First-principles data

When the omega-Hf(0001) surface (7.1 Å film) is calculated with DFT (PBE), the near-Fermi-level density of states (DOS, window half-width ≈ 0.2 eV) is 0.924 states/eV per atom.
When Li4Mg (C2/m, #12) is calculated with DFT (PBE), the near-Fermi-level density of states (DOS, window half-width ≈ 0.2 eV) is 0.502 states/eV per atom.
We ran DFT (PBE) on the Ti(111) surface (Fm-3m, #225) (4.7 Å film) and found that its near-Fermi-level density of states (DOS, window half-width ≈ 0.2 eV) is 2.107 states/eV per atom.
We ran rVV10 on W2MoSi6 (Fmmm, #69) (remark: doubtful) and found that its near-Fermi-level density of states (DOS, window half-width ≈ 0.2 eV) is 0.081 states/eV per atom.